PBEsol run on CdS (P3121) finished: ρ_calc = 5.460 g/cm³, lattice constant c = 9.435 angstrom, mean bond length between the S site and its 4 nearest neighbours = 2.552 angstrom; vs lab value: CdS (phase not stated): density = 4.82 g/cm³ (single crystal, hexagonal, class 6mm)
HSE06 run on BaPbHf₂O₆ (Fm-3m) finished: calculated E_g = 4.40 eV
r2SCAN+rVV10 run on MoMn₂Ga (Fm-3m) (remark: doubtful) finished: volume per atom = 14.2 A^3/atom
PBEsol run on SrMg₅ (P6/mmm) (remark: without LO-TO splitting) finished: maximum zone-center phonon frequency (no LO-TO splitting) = 281 cm-1